Calculated properties

formula	system	method	remark	result
wurtzite AlN alloyed with Er at 4.17% of the cation sites	zero stress, one Al₄₆Er₂N₄₈ SQS supercell, best unconstrained minimum-energy path found for switching 48 f.u.	r2SCAN+rVV10	4f levels left out	volume per cation at the transition state 21.65 Å³; transition-state c/a ratio 1.615; calculated band-gap energy (at the transition state) 4.15 eV
Mg-doped tetragonal (P42/nmc) Hf₀.₅Zr₀.₅O₂ with Mg on 3.12% of cation sites and compensating vacancies on 1.56% of O sites	coherent with the (001) plane of the polar phase at 0% biaxial strain, in its own most stable orientation, one SQS supercell (Zr₁₆Hf₁₅MgO₆₃)	r2SCAN+rVV10	-	volume/cation 33.43 Å³; average in-plane stress (positive = tensile, negative = compressive) 0.9 GPa
(Al, Ge)-codoped Pbcn HfO₂ with 12.5% Al and 6.25% Ge on the cation sublattice and 3.12% compensating vacancies on the O sublattice	σ = 0, single SQS configuration, Hf₂₆Al₄Ge₂O₆₂	r2SCAN+rVV10	-	volume/cation 34.76 Å³
vacancy-compensated Al-doped HfO₂ in the antipolar Pbca structure, 6.25% Al on cation sites, 1.56% V_O on O sites	coherent with the (001) plane of the polar phase at +1% biaxial strain, in its own most stable orientation, one SQS supercell (Hf₃₀Al₂O₆₃)	r2SCAN+rVV10	-	volume/cation 32.86 Å³; average in-plane stress (positive = tensile, negative = compressive) 4.4 GPa